Crystal & Space group & System & Functional & Remark & Result \\
\hline
VTlF2 & R-3m, #166 & (11-20)-oriented surface, 8.2 Å thin film & r2SCAN & doubtful & E_vac − EF 2.94 eV \\
SrAu4In & F-43m, #216 & point defect K(Sr), 12.5% K doping & r2SCAN & - & density of states within about 0.4 eV of the Fermi energy 0.481 states/eV per atom \\
In2GeSTe2 & P3m1, #156 & neutral point defect V(In) (next to 3 S and 3 Te), supercell of 24 atoms & PBEsol & - & density of states within about 0.4 eV of the Fermi energy 0.333 states/eV per atom \\
MnFe4 & I4/mmm & (001) surface, 7.0 Å film & MEAM (force field) & - & γ_surf 2.48 J m⁻² \\